With r2SCAN meta-GGA, we obtain for HfZr3CN2 (space group Imm2) (on the lattice of HfNb3CN2) a mean NN distance of 2.165 angstrom and a mean radius of the first coordination shell around the zirconium site of 2.215 angstrom.
With r2SCAN meta-GGA, we obtain for Ga₂AlP₂As (space group I-4m2) (-2.25% biaxial strain in the (001) plane, other dimensions held) a mean NN distance of 2.349 angstrom, a shortest Ga–neighbor distance in the first coordination shell of 2.340 angstrom and a distance from gallium to the furthest atom in its first coordination sphere of 2.395 angstrom.
Calculations on TaSi2 (space group Cmcm) (on the lattice of HfSi2) with r2SCAN meta-GGA yield a mean NN distance of 2.583 angstrom and a mean distance d_avg of the 10 nearest atoms from the Ta site of 2.781 angstrom.
Calculations on ZnCdAl₂Br₈ (space group P1) (on the lattice of ZnCdAl2Cl8) with r2SCAN+D3(BJ) yield a mean NN distance of 2.310 angstrom and a mean radius of the first coordination shell around the bromine site of 2.292 angstrom.
With r2SCAN meta-GGA, we obtain for Sr₂MgSe₃ (space group P-3m1) (on the lattice of Sr2MgS3) a mean NN distance of 2.849 angstrom and a mean distance d_avg of the 6 nearest atoms from the Se site of 2.890 angstrom.
Calculations on gallium arsenide (+1.5% shear strain between [110] and [001]) with r2SCAN meta-GGA yield a mean NN distance of 2.446 angstrom, a shortest As–neighbor distance in the first coordination shell of 2.446 angstrom and a distance from arsenic to the furthest atom in its first coordination sphere of 2.463 angstrom.
Calculations on WCo₅ (space group P-62m) (on the lattice of CuCo5) with r2SCAN meta-GGA yield a mean NN distance of 2.441 angstrom and a mean distance d_avg of the 12 nearest atoms from the W site of 2.502 angstrom.
With r2SCAN meta-GGA, we obtain for ZnCdSSe (space group Cm) (+1% biaxial strain in the (001) plane, other dimensions held) a mean NN distance of 2.439 angstrom, a shortest S–neighbor distance in the first coordination shell of 2.329 angstrom and a distance from sulfur to the furthest atom in its first coordination sphere of 2.561 angstrom.
With r2SCAN meta-GGA, we obtain for In3Ga2As5 (space group R3m) (on the lattice of In3Ga2P5) a mean NN distance of 2.443 angstrom and a mean distance d_avg of the 4 nearest atoms from the As site of 2.484 angstrom.
Calculations on K₂BaMo₂O₈ (space group R-3m) (+2% uniaxial strain along [1-100], other dimensions held) with r2SCAN meta-GGA yield a mean NN distance of 1.985 angstrom, a shortest K–neighbor distance in the first coordination shell of 2.687 angstrom and a distance from potassium to the furthest atom in its first coordination sphere of 3.187 angstrom.
Calculations on CdIn₂GeAs₄ (space group I-42m) (on the lattice of CdIn2SiAs4) with r2SCAN meta-GGA yield a mean NN distance of 2.500 angstrom and a mean distance d_avg of the 4 nearest atoms from the Ge site of 2.426 angstrom.
With r2SCAN meta-GGA, we obtain for MnAu₅ (space group Cmmm) (on the lattice of MnPd5) a mean NN distance of 2.731 angstrom and a mean distance d_avg of the 12 nearest atoms from the Au site of 2.765 angstrom.
Calculations on zinc-blende InP (space group F-43m) (+2% biaxial strain in the (110) plane, other dimensions held) with HSE06 hybrid DFT yield a mean NN distance of 2.583 angstrom, a shortest P–neighbor distance in the first coordination shell of 2.583 angstrom and a distance from phosphorus to the furthest atom in its first coordination sphere of 2.597 angstrom.
With r2SCAN meta-GGA, we obtain for AuGeSb (space group P2₁3) (on the lattice of AuSnSb) a mean NN distance of 2.732 angstrom and a mean distance d_avg of the 4 nearest atoms from the Ge site of 2.729 angstrom.
With r2SCAN meta-GGA, we obtain for Sr₂STe (space group R-3m) (on the lattice of Ba2STe) a mean NN distance of 3.323 angstrom and a mean distance d_avg of the 6 nearest atoms from the Sr site of 3.371 angstrom.
With r2SCAN meta-GGA, we obtain for L12 CrPt₃ (space group Pm-3m) (+2.25% biaxial strain in the (110) plane, other dimensions held) a mean NN distance of 2.755 angstrom, a shortest Pt–neighbor distance in the first coordination shell of 2.755 angstrom and a distance from platinum to the furthest atom in its first coordination sphere of 2.817 angstrom.
With GGA-PBEsol, we obtain for InGaSTe (space group Pm) (+2% biaxial strain in the (001) plane, other dimensions held) a mean NN distance of 2.540 angstrom, a shortest S–neighbor distance in the first coordination shell of 2.335 angstrom and a distance from sulfur to the furthest atom in its first coordination sphere of 2.576 angstrom.
With r2SCAN meta-GGA, we obtain for BeCdGeS₃O (space group P1) (+2% biaxial strain in the (010) plane, other dimensions held) a mean NN distance of 1.968 angstrom, a shortest Be–neighbor distance in the first coordination shell of 1.581 angstrom and a distance from beryllium to the furthest atom in its first coordination sphere of 1.581 angstrom.
Calculations on Cs₂SnCl₅I (space group I4mm) (on the lattice of Cs2GeCl5I) with r2SCAN meta-GGA yield a mean NN distance of 2.777 angstrom and a mean distance d_avg of the 5 nearest atoms from the Sn site of 2.462 angstrom.
With r2SCAN meta-GGA, we obtain for Au₂ZrAl (space group P4/mmm) (on the lattice of Au2AgAl) a mean NN distance of 2.732 angstrom and a mean distance d_avg of the 14 nearest atoms from the Zr site of 3.062 angstrom.
With HSE06 hybrid DFT, we obtain for wolframite-type nickel molybdate (+2% biaxial strain in the (010) plane, other dimensions held) (remark: not the ground state) a mean NN distance of 1.859 angstrom, a shortest Ni–neighbor distance in the first coordination shell of 2.074 angstrom and a distance from nickel to the furthest atom in its first coordination sphere of 2.137 angstrom.
With GGA-PBEsol, we obtain for Mg₂Cd₂ZnTe₅ (space group R3m) (+2.25% shear strain between [0001] and [1-100]) a mean NN distance of 2.741 angstrom, a shortest Mg–neighbor distance in the first coordination shell of 2.768 angstrom and a distance from magnesium to the furthest atom in its first coordination sphere of 2.797 angstrom.
Calculations on pyrite-type GeN2 (space group Pa-3) (+1.5% biaxial strain in the (001) plane, other dimensions held) with r2SCAN meta-GGA yield a mean NN distance of 1.643 angstrom, a shortest Ge–neighbor distance in the first coordination shell of 2.011 angstrom and a distance from germanium to the furthest atom in its first coordination sphere of 2.041 angstrom.
With HSE06 hybrid DFT, we obtain for SrTaNO2 (space group P4mm) (on the lattice of BaTaNO2) a mean NN distance of 2.096 angstrom and a mean distance d_avg of the 12 nearest atoms from the Sr site of 2.945 angstrom.
With r2SCAN meta-GGA, we obtain for SrSc₂TiO₆ (space group P-3m1) (on the lattice of SrSc2HfO6) a mean NN distance of 2.091 angstrom and a mean distance d_avg of the 8 nearest atoms from the Ti site of 2.169 angstrom.
Calculations on magnesium boron nitride (space group P4/mmm) (+2.4% shear strain between [110] and [001]) with r2SCAN meta-GGA yield a mean NN distance of 1.750 angstrom, a shortest N–neighbor distance in the first coordination shell of 1.341 angstrom and a distance from nitrogen to the furthest atom in its first coordination sphere of 2.176 angstrom.
With r2SCAN+D3(BJ), we obtain for 1T-hafnium disulfide (+1.5% biaxial strain in the (0001) plane, other dimensions held) a mean NN distance of 2.547 angstrom, a shortest S–neighbor distance in the first coordination shell of 2.547 angstrom and a distance from sulfur to the furthest atom in its first coordination sphere of 2.547 angstrom.
Calculations on ZrHf₂Se₄Te₂ (space group P3m1) (on the lattice of ZrPt2Se4Te2) with r2SCAN+D3(BJ) yield a mean NN distance of 2.685 angstrom and a mean distance d_avg of the 6 nearest atoms from the Hf site of 2.689 angstrom.
With r2SCAN meta-GGA, we obtain for Y₂Au₂Sn (space group Immm) (on the lattice of Y2Pt2Sn) a mean NN distance of 2.781 angstrom and a mean distance d_avg of the 10 nearest atoms from the Au site of 2.967 angstrom.
Calculations on Sr₂FeO₂F₂ (space group I4/mmm) (-3.6% uniaxial strain along [110], other dimensions held) with r2SCAN meta-GGA yield a mean NN distance of 2.242 angstrom, a shortest F–neighbor distance in the first coordination shell of 2.451 angstrom and a distance from fluorine to the furthest atom in its first coordination sphere of 2.828 angstrom.
Calculations on MgScCuSn (space group F-43m) (on the lattice of MgScPdSn) with r2SCAN meta-GGA yield a mean NN distance of 2.929 angstrom and a mean distance d_avg of the 8 nearest atoms from the Cu site of 2.929 angstrom.
Calculations on Rb₂PdF₃Cl (space group Amm2) (on the lattice of K2PdF3Cl) with r2SCAN meta-GGA yield a mean NN distance of 2.222 angstrom and a mean distance d_avg of the 6 nearest atoms from the Rb site of 2.750 angstrom.